Calculated properties

WC gives Cu4PbGeS4Se2 in Cm (remark: doubtful: it includes the strain energy of another functional's geometry) an excess enthalpy over a mechanical mixture of Imm2 Cu2GeS2Se and Imm2 Cu2PbS2Se of 13.33 meV per atom.